Computed values

Within optB88-vdW//rev-vdW-DF2, the dissociation step *CHCHCO → *C2H2 + *CO on the (100) facet of Ir (remark: the same calculation in rev-vdW-DF2 missed its lab check) is found to have an intrinsic activation energy of the surface step, from the adsorbed reactant of 0.07 eV.